Compound, Space group, Method, Result
monoclinic NaLiZn2I6, Cm, HSE06 hybrid DFT, theoretical minimum vertical band gap 3.575 eV
ZrTiV2N2, Pm, r2SCAN meta-GGA, formation energy from the elements -1.16 eV/atom